First-principles data

Task: estimate the DFT (PBEsol) result for SrCaFeGeO6 (space group F-43m).
Answer: electronic density of states near the Fermi level (within about 0.2 eV) 0.347 states/eV per atom, degree of spin polarisation around EF -46.65 % and largest local spin magnetic moment μ_spin 2.831 Bohr magnetons

Task: estimate the r2SCAN meta-GGA result for Au₈Ni (space group I4/mmm) (+2% strain along [100], no Poisson relaxation).
Answer: electronic density of states near the Fermi level (within about 0.2 eV) 0.375 states/eV per atom, E(ε) − E(0) 3.631 meV atom⁻¹ and applied uniaxial stress (σ > 0 for tension) 3.318 GPa